DFT results

PBE perturbation theory for the electronic part and Born charges, with r2SCAN-D4 force constants run on chabazite-type SiO2 with 2 bridging CH2 groups finished: static dielectric constant ε_s = 2.86
PBE-D4 run on CHA-type SiO2 with 8 CF2 bridges finished: static dielectric constant ε_s = 3.29, host–guest binding energy for H2O = 52.1 kJ mol⁻¹, calculated density = 1.84 g cm⁻³